First-principles data

rock-salt GeS [Fm-3m] by DFT (PBEsol) (remark: doubtful: it includes the strain energy of another functional's geometry) -> formation enthalpy -0.29 eV atom⁻¹; vs measured: GeS (Pnma): formation enthalpy -0.358 eV/atom (298 K)
FeIr₂Ni₄Ge [P4/mmm] by DFT (PBE) -> formation enthalpy -0.12 eV atom⁻¹